Calculated properties

crystal; system; functional; remark; r(Ru···C) of the scissile bond in the transition structure [Å]; absolute value of the transition-state imaginary frequency, frozen slab [cm-1]; q_ads(TS), net Bader charge [e]; ΔE_ZPE‡ for the forward reaction [eV]
reaction Ru(acac)(CO)2* → Ru(acac)(CO)* + CO* on Ru(10-15); acac: acetylacetonate; rev-vdW-DF2; the barrier may be too low, as DFT didn't follow the whole path; 2.62; 58; -1.39; -0.05